| Formula | Symmetry | Theory | Elastic Debye temperature [K] |
|---|---|---|---|
| Zr2TaSn | Cmcm | DFT (PBEsol) | 262.9 |